Relaxed structures from a DFT study of these cases:
- an O vacancy with added F near the interface of amorphous SiO2 on β-Ga2O3(-201)
- an O vacancy near the interface of amorphous SiO2 on β-Ga2O3(-201)

They can include metastable forms and reference structures, such as a clean host or a free molecule. Learned potentials proposed many of the starting structures, and made any amorphous part.

A periodic cell (FGa60O156Si33, charge +1), relaxed in HSE06:
250
Lattice="10.5862 0 0 0.3246 10.5813 0 0 0 27.0751" pbc="T T T"
Ga 8.037 0.57 0.339
Ga 4.148 6.796 0.286
Ga 10.303 2.879 0.605
Ga 1.803 4.741 0.662
O 9.814 1.103 0.813
O 3.551 5.138 0.846
O 5.864 7.147 0.895
O 8.092 9.374 0.868
O 9.034 6.539 1.029
O 1.457 3.018 1.112
O 2.097 0.308 1.194
O 10.818 8.865 1.226
Ga 6.425 8.813 1.276
O 6.988 1.609 1.394
O 3.09 7.97 1.361
O 4.154 2.356 1.463
O 6.331 4.453 1.45
O 5.179 10.078 1.499
O 9.116 3.844 1.556
O 0.881 5.961 1.659
Ga 0.204 0.051 2.218
Ga 4.598 4.06 2.204
Ga 9.094 8.412 2.211
Ga 5.356 1.188 2.301
Ga 7.483 3.211 2.263
Ga 6.617 6.082 2.313
Ga 2.514 2.07 2.378
Ga 1.543 7.513 2.399
Ga 3.571 9.577 2.381
Ga 9.747 5.443 2.503
O 7.25 7.977 2.945
O 9.584 10.012 3.204
O 0.837 1.483 3.277
O 1.768 9.271 3.296
O 3.513 0.709 3.431
O 5.823 2.849 3.432
O 3.023 3.639 3.402
O 8.009 5.316 3.413
O 5.126 5.65 3.386
O 10.09 7.262 3.395
O 6.395 0.074 3.603
O 8.581 2.248 3.62
O 0.183 4.362 3.71
O 4.576 8.508 3.67
O 2.365 6.501 3.776
Ga 8.084 0.558 4.067
Ga 10.286 2.655 4.122
Ga 1.892 4.786 4.229
Ga 6.241 9.013 4.201
Ga 4.086 6.841 4.252
Ga 5.64 3.055 5.239
Ga 7.838 5.185 5.239
Ga 1.638 9.368 5.176
Ga 3.445 0.911 5.265
Ga 10.002 7.279 5.253
O 5.139 1.365 5.804
O 7.353 3.514 5.782
O 1.082 7.746 5.839
O 3.297 9.801 5.827
O 7.973 0.593 5.946
O 9.513 5.619 5.868
O 0.186 0.008 5.975
O 10.193 2.776 6.003
O 6.619 6.323 6.012
O 8.798 8.441 6.035
O 2.343 2.109 6.115
O 4.491 4.202 6.104
O 1.73 4.889 6.1
O 3.89 6.988 6.101
O 6.122 9.098 6.053
Ga 8.477 2.425 6.869
Ga 9.54 10.019 6.92
Ga 6.099 0.242 6.961
Ga 7.251 7.79 7.04
Ga 0.78 1.535 7.095
Ga 2.959 3.627 7.149
Ga 10.575 4.54 7.091
Ga 5.083 5.733 7.106
Ga 2.118 6.639 7.072
Ga 4.256 8.754 7.113
O 6.866 1.83 7.792
O 9.533 1.175 7.993
F 7.649 9.634 8.05
O 1.149 3.291 8.146
O 9.008 3.906 8.099
O 3.301 5.381 8.13
O 0.56 6.084 8.126
O 5.482 7.51 8.057
O 2.712 8.177 8.112
O 4.934 10.317 8.082
O 10.437 8.946 8.226
O 1.785 0.464 8.33
O 8.273 6.767 8.289
O 4.037 2.566 8.429
O 6.132 4.673 8.363
Ga 9.948 7.285 8.823
Ga 1.533 9.388 8.843
Ga 7.839 5.076 8.897
Ga 3.463 0.893 9.006
O 7.087 1.985 9.196
Ga 5.552 3.174 9.235
Ga 9.093 1.425 9.833
Ga 5.222 7.679 9.907
Ga 0.9 3.395 10.028
Ga 3.061 5.542 9.978
O 6.957 8.036 10.336
O 9.125 10.267 10.316
O 0.231 1.78 10.516
O 4.757 5.987 10.486
O 2.57 3.895 10.613
O 9.769 7.35 10.689
O 4.185 8.942 10.676
O 1.293 9.438 10.676
Ga 7.447 9.741 10.716
O 3.121 1.167 10.805
O 7.653 5.171 10.776
O 1.974 6.803 10.758
O 10.316 4.594 10.905
O 5.913 0.403 11.124
O 5.428 3.307 11.06
O 8.224 2.296 11.414
Ga 7.899 6.978 11.585
Ga 10.188 9.201 11.577
Ga 0.443 6.204 11.678
Ga 2.687 8.408 11.692
Ga 1.401 0.726 11.836
Ga 5.559 4.995 11.937
Ga 8.754 4.123 11.97
Ga 3.464 2.861 12.066
Ga 4.581 10.535 12.113
Ga 6.325 1.946 12.278
O 8.382 8.841 12.275
O 10.314 0.17 12.628
O 6.302 6.516 12.655
O 2.851 10.029 12.674
O 0.551 7.889 12.839
O 1.809 2.337 12.868
O 8.893 6.003 12.947
Ga 9.085 1.431 12.96
O 4.612 1.653 12.959
O 4.047 4.498 12.955
O 1.327 5.195 13.011
O 3.577 7.333 12.999
O 6.859 3.673 13.285
O 5.638 9.415 13.309
O 9.628 3.142 13.384
O 7.46 0.762 13.508
Ga 0.785 3.574 13.748
Ga 2.953 5.788 13.68
Ga 5.287 7.67 13.727
Ga 7.418 9.547 13.714
Si 8.397 6.57 14.457
Si 0.517 7.885 14.474
O 7.425 7.876 14.542
Si 6.937 3.878 14.93
O 1.646 6.84 15.025
O 0.83 9.372 14.966
O 9.771 7.187 15.08
O 7.764 5.268 15.194
O 4.808 7.236 15.41
O 0.724 4.205 15.462
O 7.628 2.573 15.607
O 5.464 4.009 15.606
O 9.244 0.401 15.654
O 3.098 5.189 15.764
Si 1.464 5.504 15.999
Si 0.468 10.436 16.127
O 1.133 1.131 16.316
Si 8.091 1.27 16.438
O 3.2 2.792 16.439
Si 4.128 4.103 16.486
Si 4.838 8.021 16.783
O 6.847 0.336 16.901
O 3.888 9.356 16.853
O 6.366 8.475 17.142
Si 2.101 1.994 17.317
O 0.866 6.003 17.373
O 0.501 9.536 17.451
O 8.895 1.711 17.752
O 4.425 4.552 18.014
O 4.241 7.123 18.006
Si 6.736 9.78 18.013
O 3.017 1.047 18.219
O 8.12 4.153 18.202
O 1.28 2.944 18.342
Si 3.795 10.101 18.303
O 6.449 6.099 18.819
Si 10.723 6.295 18.792
O 9.107 6.45 18.756
O 5.348 10.112 18.831
Si 8.45 2.738 18.897
Si 4.848 5.898 18.85
Si 0.981 9.21 18.962
O 7.979 9.517 19.021
Si 7.88 5.461 19.129
O 2.569 9.443 19.154
O 0.735 7.668 19.336
O 7.072 2.221 19.576
Si 0.618 3.453 19.742
O 0.531 5.063 19.734
O 10.532 10.11 19.837
O 9.716 2.836 19.888
Si 8.988 9.793 20.268
O 4.295 5.913 20.365
O 7.873 4.958 20.66
O 8.076 0.441 21.111
Si 6.93 1.558 21.056
O 1.426 3.078 21.062
O 5.469 0.905 21.244
O 9.106 8.546 21.295
O 3.315 10.298 21.711
Si 7.287 4.336 22.04
Si 4.393 5.592 21.965
O 7.312 2.72 22.104
Si 4.14 0.821 22.156
O 3.539 2.298 22.219
O 5.727 4.714 22.19
Si 2.341 3.347 22.358
O 3.033 4.804 22.374
O 0.903 8.789 22.518
Si 9.845 8.64 22.74
Si 2.178 9.78 22.805
O 4.538 6.884 22.93
O 8.27 4.902 23.177
O 1.201 0.58 23.298
O 9.354 7.324 23.546
O 9.295 9.983 23.475
O 4.608 0.475 23.66
O 1.455 3.1 23.718
O 3.088 9.19 23.997
Si 8.296 6.215 24.115
O 6.77 6.663 24.245
Si 0.919 1.719 24.377
Si 5.25 7.168 24.387
Si 4.424 9.888 24.628
O 9.927 1.592 24.718
O 5.528 8.743 24.706
Si 9.015 0.225 24.858
O 7.696 0.69 25.632
O 8.752 5.795 25.591
O 4.322 6.615 25.571
O 1.654 1.425 25.808
O 9.964 9.691 25.884
O 4.095 10.507 26.089
O 0.281 7.213 26.269
O 1.843 9.361 26.298
Si 2.273 0.167 26.633
Si 0.413 8.763 26.649
O 0.164 4.617 26.686
Si 9.837 6.029 26.734

A periodic cell (FGa60O156Si33, net moment 1 μB), relaxed in HSE06:
250
Lattice="10.5862 0 0 0.3246 10.5813 0 0 0 27.0751" pbc="T T T"
Ga 4.101 6.828 0.297
Ga 7.996 0.593 0.351
Ga 10.258 2.901 0.638
Ga 1.758 4.763 0.682
O 9.775 1.121 0.821
O 3.509 5.161 0.834
O 5.819 7.17 0.902
O 8.046 9.396 0.871
O 8.985 6.558 1.037
O 1.421 3.031 1.107
O 2.067 0.324 1.199
O 10.771 8.894 1.238
Ga 6.38 8.835 1.3
O 6.936 1.635 1.387
O 3.034 7.995 1.367
O 4.113 2.373 1.469
O 6.287 4.473 1.458
O 5.135 10.1 1.516
O 9.062 3.873 1.561
O 0.83 5.987 1.665
Ga 0.154 0.07 2.248
Ga 4.555 4.079 2.209
Ga 9.043 8.445 2.232
Ga 5.315 1.206 2.32
Ga 7.437 3.227 2.279
Ga 6.573 6.1 2.326
Ga 2.473 2.088 2.388
Ga 1.487 7.539 2.422
Ga 3.523 9.599 2.404
Ga 9.691 5.47 2.528
O 7.206 7.997 2.949
O 9.528 10.042 3.222
O 0.79 1.512 3.281
O 1.71 9.3 3.313
O 3.472 0.732 3.444
O 5.779 2.861 3.437
O 2.977 3.668 3.39
O 7.956 5.338 3.433
O 5.075 5.67 3.387
O 10.045 7.292 3.399
O 6.367 0.085 3.612
O 8.54 2.259 3.613
O 0.142 4.371 3.699
O 4.537 8.519 3.659
O 2.325 6.516 3.773
Ga 8.041 0.586 4.127
Ga 10.233 2.674 4.153
Ga 1.845 4.806 4.229
Ga 6.196 9.027 4.218
Ga 4.042 6.862 4.266
Ga 5.596 3.066 5.247
Ga 1.545 9.401 5.212
Ga 3.385 0.918 5.288
Ga 7.785 5.227 5.277
Ga 9.938 7.326 5.27
O 5.09 1.37 5.808
O 7.304 3.539 5.785
O 9.481 5.648 5.844
O 1.035 7.751 5.833
O 3.223 9.809 5.822
O 0.064 0.013 5.999
O 7.898 0.684 5.998
O 10.119 2.793 6.018
O 6.584 6.384 6.036
O 8.726 8.49 6.012
O 6.024 9.108 6.045
O 2.26 2.119 6.096
O 4.45 4.219 6.104
O 1.687 4.898 6.091
O 3.847 7.004 6.107
Ga 8.376 2.458 6.947
Ga 6.053 0.213 6.995
Ga 9.395 10.039 7.032
Ga 0.689 1.539 7.09
Ga 2.886 3.649 7.131
Ga 10.521 4.554 7.081
Ga 5.055 5.765 7.112
Ga 2.075 6.651 7.083
Ga 7.208 7.879 7.114
Ga 4.195 8.762 7.127
O 6.487 1.972 7.762
O 9.481 1.209 8.034
O 8.951 3.976 8.045
O 3.271 5.4 8.124
O 0.53 6.08 8.112
O 5.436 7.534 8.091
O 2.651 8.188 8.104
O 7.585 9.697 8.074
O 4.827 10.331 8.069
O 1.088 3.309 8.151
O 10.392 8.935 8.247
O 1.697 0.466 8.317
O 6.106 4.709 8.348
O 8.245 6.781 8.306
O 3.897 2.604 8.409
Ga 9.93 7.264 8.836
Ga 7.801 5.096 8.935
Ga 1.483 9.385 8.864
Ga 3.37 0.919 8.968
Ga 5.536 3.116 9.048
F 7.565 2.257 9.42
Ga 9.225 1.394 9.947
Ga 0.927 3.407 10.043
Ga 3.105 5.515 9.984
Ga 5.259 7.643 9.965
Ga 7.413 9.799 9.964
O 6.985 8.065 10.387
O 9.129 10.259 10.39
O 0.339 1.764 10.547
O 4.803 5.944 10.481
O 2.605 3.871 10.615
O 9.806 7.284 10.687
O 4.172 8.898 10.673
O 1.288 9.41 10.694
O 5.974 0.353 10.844
O 3.134 1.133 10.779
O 7.666 5.154 10.809
O 2.006 6.757 10.769
O 5.535 3.225 10.896
O 10.335 4.543 10.975
O 8.33 2.247 11.57
Ga 7.969 7.015 11.608
Ga 10.191 9.196 11.611
Ga 0.474 6.167 11.7
Ga 2.673 8.367 11.733
Ga 1.457 0.706 11.893
Ga 5.72 4.916 11.853
Ga 6.444 1.8 12.041
Ga 3.559 2.792 12.008
Ga 4.649 10.443 11.96
Ga 8.761 4.104 12.094
O 8.617 8.643 12.443
O 6.351 6.488 12.622
O 10.369 0.166 12.659
O 2.918 10.003 12.667
O 4.757 1.565 12.8
O 0.677 7.861 12.835
O 1.923 2.308 12.904
O 4.17 4.418 12.87
O 1.4 5.158 13.034
O 8.95 5.945 12.975
O 3.629 7.282 13
Ga 9.128 1.388 13.11
O 6.95 3.745 13.238
O 5.685 9.358 13.171
O 7.469 0.698 13.483
O 9.707 3.102 13.493
Ga 3.069 5.691 13.598
Ga 7.46 9.483 13.561
Ga 5.354 7.637 13.708
Ga 0.868 3.532 13.771
Si 8.412 6.584 14.446
O 7.378 7.844 14.541
Si 0.555 7.892 14.465
Si 6.984 3.905 14.883
O 0.867 9.387 14.961
O 1.66 6.864 15.059
O 9.775 7.245 15.055
O 7.807 5.279 15.22
O 4.82 7.273 15.404
O 0.8 4.186 15.486
O 9.289 0.451 15.621
O 7.646 2.578 15.559
O 5.503 4.011 15.558
O 3.158 5.192 15.693
Si 1.521 5.514 15.973
Si 0.504 10.461 16.103
O 1.175 1.152 16.303
Si 8.108 1.289 16.402
Si 4.179 4.123 16.446
O 3.246 2.814 16.451
Si 4.856 8.056 16.766
O 3.911 9.397 16.847
O 6.875 0.358 16.896
O 6.382 8.5 17.149
Si 2.128 2.023 17.309
O 0.943 5.972 17.381
O 0.507 9.582 17.445
O 8.9 1.738 17.726
O 4.477 4.595 17.972
O 4.258 7.166 18.001
Si 6.755 9.809 18.005
O 3.03 1.076 18.23
O 8.086 4.163 18.193
O 1.294 2.96 18.34
Si 3.815 10.131 18.298
O 9.141 6.439 18.721
Si 4.871 5.935 18.828
O 6.472 6.148 18.832
Si 10.761 6.295 18.767
O 5.369 10.15 18.829
Si 8.442 2.749 18.875
Si 0.997 9.23 18.943
O 7.994 9.543 19.022
Si 7.896 5.482 19.113
O 2.585 9.463 19.143
O 0.748 7.684 19.303
O 7.074 2.218 19.57
Si 0.619 3.468 19.73
O 0.548 5.08 19.743
O 10.552 10.117 19.841
O 9.711 2.861 19.862
O 4.301 5.926 20.341
Si 9.005 9.812 20.265
O 7.896 4.984 20.651
O 8.105 0.465 21.112
Si 6.946 1.569 21.057
O 1.404 3.078 21.062
O 5.495 0.897 21.28
O 9.105 8.567 21.297
O 3.324 10.296 21.716
Si 4.394 5.603 21.94
Si 7.297 4.361 22.023
O 7.324 2.744 22.092
Si 4.142 0.83 22.159
O 3.543 2.308 22.173
O 5.735 4.733 22.164
Si 2.342 3.351 22.34
O 3.036 4.807 22.346
O 0.893 8.803 22.525
Si 9.833 8.663 22.748
Si 2.171 9.792 22.803
O 4.523 6.887 22.92
O 8.265 4.928 23.173
O 1.197 0.599 23.277
O 9.288 10.008 23.481
O 9.331 7.35 23.553
O 4.561 0.518 23.686
O 1.475 3.106 23.713
O 3.068 9.202 24.004
Si 8.278 6.235 24.121
O 6.745 6.666 24.243
Si 0.928 1.728 24.375
Si 5.229 7.187 24.378
Si 4.405 9.9 24.633
O 9.937 1.605 24.72
O 5.524 8.769 24.654
Si 9.007 0.249 24.868
O 7.689 0.73 25.633
O 8.726 5.817 25.596
O 4.297 6.67 25.573
O 1.674 1.424 25.793
O 9.933 9.706 25.89
O 4.082 10.478 26.11
O 0.243 7.232 26.284
O 1.808 9.374 26.303
Si 2.258 0.167 26.647
O 10.71 4.636 26.699
Si 0.378 8.782 26.668
Si 9.801 6.048 26.755

A periodic cell (FGa60O156Si33, net moment 1 μB), relaxed in HSE06:
250
Lattice="10.5862 0 0 0.3246 10.5813 0 0 0 27.0751" pbc="T T T"
Ga 4.121 6.807 0.303
Ga 8.014 0.576 0.352
Ga 10.277 2.886 0.626
Ga 1.777 4.747 0.68
O 9.793 1.106 0.814
O 3.529 5.14 0.837
O 5.839 7.145 0.904
O 8.066 9.377 0.865
O 9.002 6.54 1.036
O 1.44 3.015 1.101
O 2.082 0.308 1.189
O 10.788 8.88 1.226
Ga 6.401 8.811 1.292
O 6.961 1.615 1.396
O 3.051 7.977 1.363
O 4.141 2.354 1.462
O 6.309 4.454 1.461
O 5.156 10.077 1.504
O 9.086 3.852 1.564
O 0.847 5.977 1.651
Ga 0.18 0.044 2.231
Ga 4.578 4.057 2.214
Ga 9.067 8.422 2.219
Ga 5.336 1.182 2.318
Ga 7.457 3.212 2.286
Ga 6.595 6.078 2.335
Ga 2.499 2.064 2.371
Ga 1.512 7.516 2.423
Ga 3.546 9.574 2.397
Ga 9.711 5.453 2.529
O 7.232 7.967 2.942
O 9.553 10.021 3.213
O 0.823 1.48 3.266
O 1.73 9.277 3.307
O 3.492 0.703 3.427
O 5.802 2.837 3.444
O 3.002 3.637 3.389
O 7.976 5.303 3.444
O 5.096 5.648 3.391
O 10.069 7.276 3.39
O 6.391 0.05 3.6
O 8.563 2.243 3.618
O 0.18 4.352 3.68
O 4.559 8.491 3.65
O 2.352 6.49 3.769
Ga 8.062 0.564 4.106
Ga 10.272 2.653 4.109
Ga 1.879 4.78 4.233
Ga 6.221 8.992 4.209
Ga 4.066 6.839 4.275
Ga 1.564 9.381 5.207
Ga 3.41 0.887 5.271
Ga 5.611 3.024 5.258
Ga 7.814 5.192 5.296
Ga 9.957 7.315 5.261
O 5.11 1.322 5.78
O 7.319 3.495 5.805
O 9.522 5.629 5.81
O 1.057 7.732 5.827
O 3.244 9.783 5.815
O 7.911 0.674 5.982
O 10.199 2.759 5.972
O 8.744 8.465 6.024
O 6.045 9.06 6.033
O 0.416 10.572 6.01
O 2.325 2.098 6.121
O 4.48 4.193 6.109
O 1.73 4.88 6.092
O 6.611 6.344 6.053
O 3.874 6.978 6.114
Ga 6.064 0.175 6.942
Ga 8.485 2.44 6.853
Ga 10.59 4.558 7.048
Ga 9.406 10.021 7.035
Ga 0.744 1.521 7.082
Ga 5.092 5.723 7.142
Ga 2.108 6.637 7.08
Ga 7.231 7.835 7.139
Ga 4.219 8.736 7.123
Ga 2.958 3.616 7.175
F 6.577 1.835 7.831
O 9.007 3.986 7.928
O 9.475 1.21 8.002
O 1.137 3.292 8.148
O 3.299 5.379 8.132
O 0.56 6.076 8.109
O 5.451 7.509 8.099
O 2.668 8.179 8.102
O 7.592 9.688 8.058
O 4.86 10.31 8.058
O 1.732 0.462 8.324
O 8.255 6.723 8.329
O 10.398 8.928 8.255
O 4.04 2.57 8.437
O 6.142 4.651 8.36
Ga 9.934 7.245 8.828
Ga 1.497 9.381 8.854
Ga 3.42 0.91 8.974
Ga 7.853 4.989 8.971
Ga 5.67 3.072 9.168
O 7.713 2.747 9.583
Ga 9.157 1.485 9.886
Ga 7.374 9.848 9.948
Ga 0.906 3.428 10.039
Ga 3.103 5.524 9.989
Ga 5.247 7.657 9.972
O 6.962 8.117 10.389
O 9.079 10.348 10.379
O 0.266 1.805 10.542
O 4.792 5.961 10.502
O 2.584 3.887 10.615
O 9.797 7.326 10.68
O 4.147 8.92 10.665
O 1.263 9.442 10.68
O 5.934 0.435 10.804
O 3.105 1.148 10.776
O 7.651 5.219 10.839
O 1.992 6.776 10.754
O 10.298 4.577 10.947
O 5.458 3.259 11.001
O 8.206 2.307 11.604
Ga 7.946 7.049 11.6
Ga 10.154 9.24 11.568
Ga 0.452 6.197 11.682
Ga 2.638 8.39 11.727
Ga 1.423 0.729 11.869
Ga 5.677 4.956 11.918
Ga 3.538 2.825 12.015
Ga 4.601 10.466 11.957
Ga 6.378 1.821 12.114
Ga 8.717 4.158 12.106
O 8.597 8.681 12.426
O 10.334 0.192 12.643
O 6.325 6.537 12.638
O 2.877 10.024 12.661
O 4.695 1.565 12.841
O 0.666 7.889 12.824
O 1.886 2.33 12.883
O 4.118 4.455 12.919
O 1.361 5.183 13.016
O 8.927 5.984 12.99
O 3.597 7.317 12.997
Ga 9.095 1.409 13.097
O 5.668 9.389 13.151
O 6.904 3.806 13.288
O 7.439 0.721 13.501
O 9.676 3.123 13.464
Ga 3.013 5.741 13.613
Ga 7.443 9.502 13.561
Ga 5.316 7.678 13.707
Ga 0.839 3.556 13.751
Si 8.399 6.624 14.459
Si 0.545 7.919 14.452
O 7.369 7.887 14.552
Si 6.968 3.955 14.926
O 1.643 6.869 15.038
O 0.865 9.409 14.958
O 9.766 7.287 15.057
O 7.802 5.326 15.252
O 4.798 7.303 15.403
O 0.78 4.202 15.469
O 9.279 0.479 15.614
O 7.634 2.614 15.575
O 5.495 4.059 15.613
O 3.131 5.222 15.739
Si 1.492 5.529 15.976
Si 0.494 10.483 16.097
O 1.165 1.173 16.302
Si 8.1 1.315 16.404
O 3.237 2.83 16.456
Si 4.154 4.151 16.478
Si 4.841 8.076 16.771
O 6.87 0.378 16.898
O 3.896 9.416 16.851
O 6.368 8.519 17.152
Si 2.116 2.042 17.311
O 0.889 5.998 17.367
O 0.493 9.606 17.441
O 8.899 1.757 17.727
O 4.439 4.608 18.011
O 4.246 7.183 18.005
Si 6.744 9.829 18.005
O 3.012 1.095 18.237
O 8.078 4.181 18.198
O 1.282 2.984 18.337
Si 3.801 10.152 18.301
O 9.116 6.464 18.736
Si 4.849 5.955 18.844
O 6.452 6.158 18.839
Si 10.734 6.318 18.766
O 5.357 10.172 18.828
Si 8.438 2.766 18.877
Si 0.983 9.25 18.939
O 7.981 9.558 19.024
Si 7.878 5.496 19.121
O 2.571 9.48 19.143
O 0.733 7.704 19.296
O 7.073 2.228 19.57
Si 0.611 3.491 19.73
O 0.536 5.103 19.738
O 10.54 10.134 19.839
O 9.706 2.88 19.867
Si 8.995 9.822 20.266
O 4.287 5.957 20.359
O 7.88 4.994 20.656
O 8.093 0.469 21.118
Si 6.938 1.577 21.055
O 1.4 3.104 21.06
O 5.484 0.913 21.266
O 9.104 8.572 21.292
O 3.321 10.304 21.708
Si 7.287 4.366 22.028
Si 4.387 5.615 21.953
O 7.313 2.75 22.093
Si 4.136 0.838 22.152
O 3.532 2.314 22.176
O 5.725 4.739 22.169
Si 2.335 3.361 22.343
O 3.031 4.817 22.36
O 0.896 8.802 22.518
Si 9.836 8.661 22.741
Si 2.172 9.794 22.797
O 4.527 6.896 22.932
O 8.261 4.927 23.175
O 1.195 0.599 23.272
O 9.338 7.347 23.546
O 9.289 10.005 23.476
O 4.571 0.518 23.672
O 1.467 3.108 23.714
O 3.076 9.207 23.994
Si 8.286 6.234 24.122
O 6.756 6.672 24.252
Si 0.925 1.726 24.372
Si 5.239 7.19 24.387
Si 4.413 9.905 24.624
O 9.934 1.601 24.719
O 5.53 8.771 24.661
Si 9.012 0.24 24.866
O 7.695 0.711 25.636
O 8.742 5.809 25.593
O 4.309 6.663 25.579
O 1.67 1.417 25.79
O 9.951 9.695 25.879
O 4.09 10.489 26.098
O 0.258 7.219 26.276
O 1.826 9.361 26.293
Si 2.266 0.16 26.636
O 10.726 4.619 26.694
Si 0.395 8.768 26.656
Si 9.819 6.033 26.752
